Simulation summary

1. a-In-Zn-O (cation ratio In:Zn = 2:1), Zn atom (bonded to 4 O; 3.48 Å from the defect) at an O vacancy (charge +2; the missing O was bonded to 4 In; nearest metals In at 2.4 Å, In at 2.5 Å, In at 2.5 Å, In at 2.7 Å and Zn at 3.5 Å): r2SCAN (remark: such values missed their lab check; a learned potential made the glass) electric quadrupole interaction constant C_Q(⁶⁷Zn) 28.9 MHz, EFG asymmetry parameter η 0.17
2. OH-terminated amorphous Ta2O5 (4.7 OH nm⁻²), Ta atom (in C12H29N3Ta; bonded to 3 N, and to 2 O of the surface) of the adsorbed product of the step O-H* + Ta(NtBu)(NEt2)3 → O-Ta(NtBu)(NEt2)2* + HNEt2, surface coverage 0.79 nm⁻²: HSE06 ΔSCF on r2SCAN+rVV10 geometries (remark: not checked against measurements; one small patch, and a learned potential made the glass; the surface is metastable, as it has a lower form; the product may have lower forms; less sure for a transition metal in a compound) core-level Ta 4f7/2 binding-energy shift (relative to Ta bonded to 4 N in gaseous Ta(NtBu)(NEt2)3) -0.48 eV
3. diamond cubic silicon (Fd-3m, No. 227), complex formed by substitutional tellurium and substitutional indium, most stable geometry for each charge state: DD-r2SCAN (+1/0) donor level above the valence band 0.98 eV, pressure coefficient of the (+1/0) charge transition level with respect to the valence band edge -8 meV/GPa, linear pressure coefficient of E_CBM − ε(+1/0) -9 meV/GPa
4. the reaction Cu(dmap)2(g) + [AlCl3]2(g) + 3 H2(g) → CuAl2(s) + Hdmap(g) + CH3N(CH3)CH2C(CH3)O(g) + 6 HCl(g), Hdmap: 1-dimethylamino-2-propanol, dmap: 1-dimethylamino-2-propoxide: ωB97M-V with measured sublimation enthalpies and rev-vdW-DF2's formation energy of the solid (remark: this method missed its lab check) change in enthalpy on reaction, ΔH, at 298 K 6.70 eV
5. 4H-silicon carbide (P63mc, No. 186), complex formed by the hydrogen interstitial and a vacancy on the carbon sublattice, k-type C site, M = 1 μB (q = +2), M = 0 μB (q = +1), metastable structure at q = +2: HISS (remark: one charge is never the lowest (negative U); such values missed their lab check) Eem for electron capture at q = +2 (vertical, if radiative) 1.83 eV, vertical photoionization energy for electron emission from charge state +1 3.63 eV, vertical PL energy, valence band hole captured by the defect at q = +1 0.06 eV, vertical photoionisation energy for hole release from charge state +2 1.85 eV
6. aqueous-phase oxidation of SiH2(SiH3)-SiH3 (a model cluster for silicon) by HO2⁻ at the Si-Si bond, 4 extra explicit H2O, [etchant] = 1 M, multistep oxidation pathway: B3LYP-D4/C-PCM (remark: this method missed its lab check) rise in G at 25 °C evaluated between the same two points as the ωB97M-V barrier 65.1 kJ mol⁻¹
7. hydroxyl-terminated α-Al2O3(0001) at a bridging OH coverage of 15.3 nm⁻², surface O atom (bonded to 2 Al, and to Hf of the adsorbate; accepting an H bond from O; level with the adsorbate-free surface's top heavy atom) beside the adsorbed product of the step O-H* + Hf(NEtMe)4 → O-Hf(NEtMe)3* + HNEtMe, surface coverage 0.73 nm⁻²: r2SCAN ΔSCF on r2SCAN+rVV10 geometries (remark: its lab check passed, but had no case like this; the product may have lower forms) oxygen 1s core-electron binding energy shift (ΔCEBE) from the same level in the substrate -0.78 eV, initial-state O 1s chemical shift referenced to the substrate signal -0.57 eV, final-state contribution to the O 1s core-level shift relative to the substrate peak -0.21 eV
8. gas-phase protonolysis Co(acac)2 + CH3OH → Co(CH3O)(acac) + Hacac, Hacac: acetylacetone (enol), acac: acetylacetonate: ωB97X-D3(BJ) entropy change of the reaction at 298 K and 1 bar 44.2 J/(mol K), ZPE correction to ΔH_rxn -0.4 kJ mol⁻¹